When C-site Fe (Fe_C) in 3C-SiC (F-43m, no. 216) (charge +1, 1 unpaired electron, Fe relaxed off the site, like an interstitial beside a vacancy) is calculated with r2SCAN meta-GGA, the distance r(Fe–C) to the 3rd nearest of the C atoms adjacent to Fe or to its site before relaxation is 2.30 angstrom, the Fe–C bond-stretching force constant (3rd closest C atom among the neighbours of Fe and of its original site) is 2.1 eV/Å², the distance r(Fe–Si) to the 4th nearest Si (counting atoms neighbouring Fe or its site before relaxation) is 2.88 angstrom and the radial force constant for the 4th shortest Fe–Si contact (counting Si atoms neighbouring Fe or its unrelaxed site) is -2.5 eV/Å².